Calculations on Sb on N's site in beta-Si3N4 [P63/m] (charge -3, spin 1/2, on the N site with 3 Si at a mean 1.74 Å, about C1 symmetry, nucleus: N with 3 Si at 1.71 to 1.78 Å, 4.25 Å from the atom with the most spin) with r2SCAN on HSE06 geometries (remark: this charge is never the stable one; in a test radical the isotropic part was over 25% off the all-electron value) yield an isotropic ¹⁴N hyperfine coupling a of 15.5 MHz and an axial ¹⁴N hyperfine coupling b (A∥ = a + 2b) of 1.92 MHz.

With HSE06 (relaxed in HSE06), we obtain for interstitial Cl in amorphous In-Ga-O with an In/Ga atomic ratio of 2/1 (at a site where it rests at charge -1 as a chloride ion, with Cl bonded to In at 2.61 Å, In at 2.61 Å, In at 2.89 Å, Fermi level at the conduction band minimum, against ½Cl2) (remark: a learned potential made the glass; not checked against measurements; one site in one model) a formation energy (charge -1) of -0.08 eV.

With r2SCAN-D4//PBE0-D3(BJ), we obtain for the gas-phase reaction [Sn(NEtMe)2]2 → 2 Sn(NEtMe)2 (remark: not checked against measurements) a dissociation enthalpy at 298 K of 116.9 kJ/mol.

With r2SCAN+rVV10, we obtain for one V atom on a substrate-free 1T-ZrS₂ single layer with an isolated S vacancy in the upper atomic plane of S (at the transition state for passing through) a height above the sheet's mid-plane of 0.04 Å, a Bader charge of V of 1.09 e, a Hirshfeld moment of V of 2.16 μB, a net spin moment of 3 μB, a shortest V-S distance of 2.37 Å and a shortest V-Zr distance of 2.79 Å.